Relaxed structures from a DFT study of these cases:
- solid Ga(C4H10NO)(tBu)2 (C4H10NO has SMILES CNCCC[O-]); molecular crystal
- gaseous Ga(C4H10NO)(tBu)2 (C4H10NO has SMILES CNCCC[O-])

They can include metastable forms, forms that only their symmetry keeps from distorting, and reference structures, such as a clean host or a free molecule. Many lattices were held, and may come from another functional.

The crystal (GaC12H28NO), relaxed in rev-vdW-DF2 with the lattice free:
{"group": "Pbcn", "cell": {"a": 9.892, "b": 19.025, "c": 15.385}, "sites": [["C", "8d", 0.0284, 0.4067, 0.9152], ["C", "8d", 0.0502, 0.1287, 0.0924], ["C", "8d", 0.0615, 0.2368, 0.3614], ["C", "8d", 0.0893, 0.0697, 0.6197], ["C", "8d", 0.1459, 0.3, 0.3887], ["C", "8d", 0.1588, 0.1912, 0.662], ["C", "8d", 0.1695, 0.4047, 0.1486], ["C", "8d", 0.1809, 0.414, 0.898], ["C", "8d", 0.1996, 0.1257, 0.6104], ["C", "8d", 0.206, 0.2168, 0.9072], ["C", "8d", 0.2064, 0.3991, 0.8015], ["C", "8d", 0.2238, 0.4901, 0.9168], ["Ga", "8d", 0.2294, 0.1521, 0.4846], ["H", "8d", 0.0017, 0.4204, 0.9827], ["H", "8d", 0.0033, 0.099, 0.1458], ["H", "8d", 0.0079, 0.3527, 0.5974], ["H", "8d", 0.0111, 0.0891, 0.9001], ["H", "8d", 0.0146, 0.2157, 0.0196], ["H", "8d", 0.0291, 0.4425, 0.628], ["H", "8d", 0.0388, 0.2539, 0.1624], ["H", "8d", 0.0667, 0.2163, 0.6362], ["H", "8d", 0.0668, 0.0929, 0.0375], ["H", "8d", 0.08, 0.0531, 0.6888], ["H", "8d", 0.0848, 0.3672, 0.1457], ["H", "8d", 0.1005, 0.3251, 0.4466], ["H", "8d", 0.1116, 0.2081, 0.3081], ["H", "8d", 0.1118, 0.0222, 0.5813], ["H", "8d", 0.1373, 0.453, 0.1148], ["H", "8d", 0.1378, 0.1771, 0.7307], ["H", "8d", 0.142, 0.3391, 0.3356], ["H", "8d", 0.1488, 0.1495, 0.114], ["H", "8d", 0.1495, 0.4374, 0.7612], ["H", "8d", 0.1517, 0.1662, 0.9151], ["H", "8d", 0.1614, 0.2424, 0.8489], ["H", "8d", 0.1666, 0.473, 0.3745], ["H", "8d", 0.1679, 0.0013, 0.4035], ["H", "8d", 0.1725, 0.3462, 0.7817], ["H", "8d", 0.1849, 0.419, 0.2179], ["H", "8d", 0.1862, 0.0953, 0.2833], ["H", "8d", 0.2039, 0.4943, 0.4847], ["H", "8d", 0.2392, 0.2314, 0.6615], ["N", "8d", 0.0402, 0.1869, 0.4346], ["O", "8d", 0.1851, 0.258, 0.9829]]}

A free molecule (12 C, 1 Ga, 28 H, 1 N and 1 O atoms), relaxed in rev-vdW-DF2:
43
pbc="F F F"
H 3.145 -2.261 0.973
H 3.073 -1.029 -0.311
H 2.027 -2.466 -0.405
H 1.309 0.601 2.616
H 2.65 0.763 1.46
H 2.715 -0.482 2.729
H 0.138 -2.794 1.333
H -0.158 -1.546 2.573
H 1.323 -2.522 2.632
H 1.821 1.944 -3.192
H 1.099 0.309 -3.117
H 2.54 0.698 -2.143
H 1.613 3.532 -1.21
H 2.356 2.301 -0.164
H 0.793 3.022 0.284
H -1.26 2.617 -1.211
H -1.188 1.391 -2.52
H -0.364 2.963 -2.695
H -1.165 -2.912 -0.464
H -1.81 -2.751 -2.113
H -3.201 -0.807 -1.401
H -3.576 -2.293 -0.505
H -2.674 1.487 2.128
H -1.053 2.082 1.628
H -1.199 0.584 2.587
H -2.144 -1.478 1.417
H -3.581 -0.478 1.097
H -2.103 0.978 -0.197
O -0.543 -1.239 -1.568
C 2.459 -1.724 0.287
C 2.041 0.034 2.015
C 0.618 -2.012 1.942
C 1.582 1.097 -2.517
C 1.394 2.655 -0.567
C -0.608 2.155 -1.976
C -1.533 -2.17 -1.211
C -2.803 -1.518 -0.651
C -1.666 1.184 1.794
C -2.606 -0.8 0.681
C 1.373 -0.988 1.087
C 0.673 1.57 -1.371
N -1.721 0.389 0.553
Ga 0.215 -0.085 -0.306

A free molecule (12 C, 1 Ga, 28 H, 1 N and 1 O atoms), relaxed in rev-vdW-DF2:
43
pbc="F F F"
H 3.208 -0.493 -0.05
H 2.442 -2.055 -0.43
H 3.366 -1.855 1.086
H 2.481 -0.401 2.952
H 0.913 0.424 2.818
H 2.29 0.973 1.837
H 0.476 -2.904 1.023
H -0.153 -1.89 2.35
H 1.46 -2.619 2.478
H 1.77 2.324 -2.947
H 1.178 0.638 -3.027
H 2.551 1.056 -1.972
H 0.548 3.033 0.562
H 1.377 3.725 -0.853
H 2.177 2.47 0.12
H -1.201 1.498 -2.447
H -0.501 3.137 -2.452
H -1.419 2.595 -1.041
H -0.842 -2.987 -0.762
H -1.363 -2.747 -2.445
H -2.984 -0.998 -1.712
H -3.287 -2.581 -0.968
H -2.968 1.032 2.011
H -1.373 1.804 1.709
H -1.459 0.22 2.526
H -2.084 -1.805 1.124
H -3.588 -0.924 0.767
H -2.177 0.773 -0.284
O -0.292 -1.181 -1.678
C 2.668 -1.35 0.386
C 1.784 0.08 2.236
C 0.751 -2.142 1.77
C 1.577 1.41 -2.35
C 1.204 2.784 -0.291
C -0.704 2.253 -1.814
C -1.215 -2.221 -1.48
C -2.582 -1.731 -0.987
C -1.912 0.847 1.745
C -2.558 -1.114 0.408
C 1.397 -0.909 1.13
C 0.597 1.718 -1.207
N -1.792 0.16 0.446
Ga 0.24 -0.048 -0.289
